Calculated properties

When MnFe2 (space group C2/m) is calculated with PBEsol, the mean density of states in a window of roughly ±0.4 eV centred on EF is 1.141 states/eV per atom and the maximum atom-resolved spin moment is 1.423 μ_B.

When antiperovskite InCo3N (spin-paired calculation) is calculated with PBE, the mean density of states in a window of roughly ±0.4 eV centred on EF is 1.174 states/eV per atom.

When monoclinic Hf3CN2 (space group C2/m) (C2/m ordering, 50% unlike pairs) is calculated with rSCAN, the mean density of states in a window of roughly ±0.4 eV centred on EF is 0.243 states/eV per atom.

When monoclinic Co4GeSi3 (space group P2_1) (under uniaxial strain of +1.5% in the [001] direction) is calculated with PBEsol, the mean density of states in a window of roughly ±0.4 eV centred on EF is 0.377 states/eV per atom, the energy difference ΔE with respect to the unstrained lattice is 2.145 meV per atom and the uniaxial stress σ (positive in tension) is 4.254 GPa.

When monoclinic GeBiTe2 (space group P2/m) (P2/m ordering, 67% unlike pairs) is calculated with PBEsol, the mean density of states in a window of roughly ±0.4 eV centred on EF is 0.441 states/eV per atom and the relative energy E_rel (reference: R-3m ordering) is 41.70 meV per atom.

When orthorhombic VNbO4 (space group Pmn2_1) (under uniaxial strain of +1.5% in the [010] direction) is calculated with PBEsol, the mean density of states in a window of roughly ±0.4 eV centred on EF is 0.441 states/eV per atom, the spin polarisation near the Fermi level is 64.70 %, the maximum atom-resolved spin moment is 1.595 μ_B, the energy difference ΔE with respect to the unstrained lattice is 0.972 meV per atom and the uniaxial stress σ (positive in tension) is 2.001 GPa.

We ran PBE on hexagonal WC2 (space group P6_3/mmc) and found that its mean density of states in a window of roughly ±0.4 eV centred on EF is 0.184 states/eV per atom.

When orthorhombic W2VTaS8 (space group Pmm2) is calculated with r2SCAN, the mean density of states in a window of roughly ±0.4 eV centred on EF is 0.160 states/eV per atom, the spin polarisation near the Fermi level is -32.61 % and the maximum atom-resolved spin moment is 1.241 μ_B.

We ran PBE+D3(BJ) on Hf3NbS8 (space group P2/m) and found that its mean density of states in a window of roughly ±0.4 eV centred on EF is 0.240 states/eV per atom.

When monoclinic W3TaTi4C4 (space group Cm) (biaxially strained by +3% in the (001) plane) is calculated with PBEsol, the mean density of states in a window of roughly ±0.4 eV centred on EF is 0.656 states/eV per atom, the energy difference ΔE with respect to the unstrained lattice is 21.64 meV per atom and the mean in-plane stress σ∥ (positive = tensile) is 9.267 GPa.

We ran LDA on rhombohedral IrCdSr3O6 (space group R-3c) (biaxially strained by -1.6% in the (0001) plane) (remark: doubtful) and found that its mean density of states in a window of roughly ±0.4 eV centred on EF is 0.367 states/eV per atom, its spin polarisation near the Fermi level is -19.67 % and its energy difference ΔE with respect to the unstrained lattice is 5.192 meV per atom.

We ran PBE on hexagonal Ru2Ta4C3N3 (space group P-62m) (biaxially strained by +3% in the (10-10) plane) (remark: doubtful) and found that its mean density of states in a window of roughly ±0.4 eV centred on EF is 0.557 states/eV per atom.